Within r2SCAN ΔSCF on r2SCAN+rVV10 geometries, a surface Hf atom (bonded to 4 O and 2 F, and to F of the adsorbate; 3.4 Å below the adsorbate-free surface's top heavy atom) beside intact adsorbed WF6 on am-HfO$_{2}$ with a surface F concentration of 6.7 at./nm² (surface coverage 0.84 nm⁻²) (remark: its lab check passed, but had no case like this; one small patch, and a learned potential made the glass; the surface is metastable, as it has a lower form; a bond of the surface opens; less sure for a transition metal in a compound) is found to have a core-level Hf 4f7/2 binding-energy shift (relative to the substrate's own line) of 0.91 eV, an initial-state part of the Hf 4f7/2 shift (relative to the substrate's own line) of 0.70 eV and a final-state (screening) part of the Hf 4f7/2 shift (relative to the substrate's own line) of 0.21 eV.